Computed values

Compound; Space group; Case; Method; Remark; Result
C16H4Cl4N4; P-1, no. 2; at 4 GPa; r2SCAN+D3(BJ)-ATM; doubtful; hole effective mass (harmonic mean over directions) 1.912 m_e
C10H24Cu2N4O8; P-1, no. 2; at 2 GPa; rVV10; "not the ground state; doubtful"; lowest q = 0 optical phonon frequency ν_opt (minus sign if imaginary) 70.83 cm^-1
RbGaP; C2/m; -; PBEsol; -; "transverse wave speed cT in a polycrystalline solid 2.216 km/s; Debye temperature derived from elastic moduli 250.3 K"
Nb4W2CoNi; R-3m; -1% biaxial strain in the (0001) plane; r2SCAN+rVV10; -; "mean density of states in a window of roughly ±0.2 eV centred on EF 0.852 states/eV per atom; spin polarisation near the Fermi level 1.69 %; largest atomic spin magnetic moment 1.609 Bohr magnetons"
Pd3Ir; P63/mmc; -; LAK; -; mean density of states in a window of roughly ±0.2 eV centred on EF 1.712 states/eV per atom
BaCuAg2In; I4mm, no. 107; -3% uniaxial strain along [001]; r²SCAN; -; "unit cell dimension a 5.005 angstrom; lattice constant c 9.637 angstrom; mass density 7.311 g cm⁻³; mean nearest-neighbour (NN) spacing 2.784 angstrom; shortest bond length from Cu to its first coordination sphere 2.601 angstrom; maximum distance from Cu to its first-shell neighbors 2.666 angstrom"
MgZrS2; P63/mmc, no. 194; -; r²SCAN; -; "hole effective mass (harmonic mean over directions) 0.409 m_e; arithmetic mean of the Voigt and Reuss shear moduli 70.69 GPa; aggregate Young's modulus Y (VRH) 174.4 GPa; elastic stiffness coefficient c11 191.2 GPa; elastic stiffness coefficient c12 56.36 GPa"
V2MoSe2Te4; P3m1, no. 156; -; PBEsol+SOC; -; magnetic moment 0.20 Bohr magnetons per atom